hybrid DFT (HSE06) run on GeWO₄ (space group Pnna) finished: calculated Eg^dir = 2.23 eV, calculated electronic band gap Eg with SOC included = 2.16 eV
hybrid DFT (HSE06) run on Cd₃RhO₆ (space group R3̄) finished: calculated Eg^dir = 0.49 eV